Q: What does LAK with a full core hole on r²SCAN geometries give for an O atom (neighbours Zn at 1.90 Å (which has 4 O), Zn at 1.92 Å (4 O), Zn at 1.93 Å (4 O)) in gallium zinc oxide (amorphous, 1 Ga per 2 Zn) (defect-free, quenched sample 7, 1 eV broadening, energy scale calibrated to ZnO's measured peak) (remark: such values missed their lab check; a learned potential made the glass)?
A: The onset of the O K-edge absorption (where the cross-section reaches 0.25 Mb) is 531.34 eV, the centroid of the O K-edge absorption (over 528 to 548 eV) is 538.34 eV, the peak energy of the O K-edge absorption (1st of 3 peaks) is 532.9 eV, the peak energy of the O K-edge absorption (2nd of 3 peaks) is 536.6 eV and the peak energy of the O K-edge absorption (3rd of 3 peaks) is 541.3 eV.

Q: What does r²SCAN with a full core hole give for an O atom (of a hydroxyl; neighbours Zn at 2.11 Å (which has 4 O), In at 2.28 Å (6 O), In at 2.37 Å (6 O); H at 0.975 Å; 0.97 Å from the defect) at interstitial H (charge +1; as a hydroxyl; nearest metals Zn at 2.5 Å, Zn at 2.5 Å, In at 2.8 Å, In at 2.8 Å and Ga at 2.9 Å) in amorphous InGaZnO₄ with a low mass density of 5.24 g cm⁻³ (1 eV broadening, energy scale calibrated to ZnO's measured peak) (remark: such values missed their lab check; a learned potential made the glass; includes a lasting rearrangement of the glass)?
A: The onset of the O K-edge absorption (where the cross-section reaches 0.25 Mb) is 533.36 eV, the centroid of the O K-edge absorption (over 528 to 548 eV) is 538.92 eV, the peak energy of the O K-edge absorption (1st of 2 peaks) is 536.7 eV and the peak energy of the O K-edge absorption (2nd of 2 peaks) is 539.0 eV.

Q: What does r²SCAN with half a core hole give for an O atom (neighbours Ga at 1.86 Å (which has 5 O), Ga at 1.90 Å (4 O), Zn at 2.04 Å (4 O), Zn at 2.17 Å (4 O)) in gallium zinc oxide (amorphous, 1 Ga per 5 Zn) (defect-free, quenched sample 6, 1 eV broadening, energy scale calibrated to ZnO's measured peak) (remark: such values missed their lab check; a learned potential made the glass)?
A: The onset of the O K-edge absorption (where the cross-section reaches 0.25 Mb) is 532.86 eV, the centroid of the O K-edge absorption (over 528 to 548 eV) is 539.08 eV, the peak energy of the O K-edge absorption (1st of 2 peaks) is 535.7 eV and the peak energy of the O K-edge absorption (2nd of 2 peaks) is 540.2 eV.

Q: What does LAK with a full core hole on r²SCAN geometries give for an O atom (of a hydroxyl; neighbours In at 2.16 Å (which has 6 O), In at 2.30 Å (5 O), In at 2.37 Å (6 O); H at 0.979 Å; 0.98 Å from the defect) at interstitial H (charge +1; as a hydroxyl; nearest metals In at 2.5 Å, In at 2.5 Å, In at 2.6 Å, In at 3.1 Å and Ga at 3.3 Å) in amorphous In-Ga-Zn oxide (In:Ga:Zn = 3:2:1) (1 eV broadening, energy scale calibrated to ZnO's measured peak) (remark: such values missed their lab check; a learned potential made the glass)?
A: The onset of the O K-edge absorption (where the cross-section reaches 0.25 Mb) is 533.30 eV, the centroid of the O K-edge absorption (over 528 to 548 eV) is 539.23 eV, the peak energy of the O K-edge absorption (1st of 2 peaks) is 535.9 eV and the peak energy of the O K-edge absorption (2nd of 2 peaks) is 539.6 eV.

Task: estimate the LAK with a full core hole on r²SCAN geometries result for an O atom (neighbours In at 2.04 Å (which has 6 O), In at 2.09 Å (6 O), In at 2.18 Å (5 O)) in indium gallium oxide (amorphous, 2 In per 1 Ga) (defect-free, quenched sample 6, rearranged to a lower form, 1 eV broadening, energy scale calibrated to ZnO's measured peak) (remark: such values missed their lab check; a learned potential made the glass).
Answer: onset of the O K-edge absorption (where the cross-section reaches 0.25 Mb) 531.33 eV, centroid of the O K-edge absorption (over 528 to 548 eV) 538.37 eV, peak energy of the O K-edge absorption (1st of 2 peaks) 533.1 eV and peak energy of the O K-edge absorption (2nd of 2 peaks) 540.2 eV

Task: estimate the LAK with a full core hole on r²SCAN geometries result for an O atom (neighbours Ga at 1.84 Å (which has 4 O), Ga at 1.84 Å (4 O), Zn at 2.06 Å (4 O); 2.35 Å from the defect) at an O vacancy (charge +2; the missing O was bonded to 3 Ga and 1 Zn; nearest metals Zn at 2.3 Å, Ga at 2.4 Å, Ga at 2.5 Å, Ga at 2.6 Å and Ga at 3.2 Å) in amorphous Ga-Zn oxide (Ga:Zn = 5:1) (1 eV broadening, energy scale calibrated to ZnO's measured peak) (remark: such values missed their lab check; a learned potential made the glass; includes a lasting rearrangement of the glass).
Answer: onset of the O K-edge absorption (where the cross-section reaches 0.25 Mb) 532.50 eV, centroid of the O K-edge absorption (over 528 to 548 eV) 538.54 eV, peak energy of the O K-edge absorption (1st of 3 peaks) 534.2 eV, peak energy of the O K-edge absorption (2nd of 3 peaks) 537.6 eV and peak energy of the O K-edge absorption (3rd of 3 peaks) 543.2 eV